Compound & Space group & Method & Remark & Result \\
\hline
tetragonal Mg2Zr & #139 & DFT-r2SCAN & - & density 3.47 g/cm³; states at Fermi level 0.34 per eV per atom \\
monoclinic Be4P2O5F8 & #5 & DFT-PBE & - & theoretical band gap 6.67 eV \\
tetragonal ZnBe2MoN4 & #82 & DFT-r2SCAN & - & volume 9.8 Å³/atom \\
LiPt2Zn & I4/mmm & r2SCAN+rVV10 & - & volume 13.4 Å³/atom \\
orthorhombic Sr3In2P4 & #58 & DFT-r2SCAN & - & electronic permittivity by r2SCAN 8.41 \\
orthorhombic HoOsB2 & #62 & DFT-PBE & 4f moments left out & net moment 0.00 μB/atom \\
R8 Ge & R-3 & DFT-r2SCAN & - & net moment 0.00 μB/atom \\
hexagonal Si3AsP2 & #189 & r2SCAN+rVV10 & - & theoretical band gap 1.08 eV \\
orthorhombic Ca2CoNi2Al & #63 & DFT-PBE & - & net moment 0.00 μB/atom \\
hexagonal Zr2Be3Si & #187 & DFT-r2SCAN & - & density 4.70 g/cm³; energy above competing phases 44 meV/atom; cohesive energy 5.07 eV/atom; states at Fermi level 0.37 per eV per atom \\
Na7Cu4P4 & Pm & DFT-r2SCAN & - & energy of formation -0.40 eV/atom \\
orthorhombic KFe2F7 & #71 & DFT-PBE & - & largest atomic moment 3.79 μB; magnetisation 0.00 T; lead of parallel spins over the best other order -227 meV per magnetic atom \\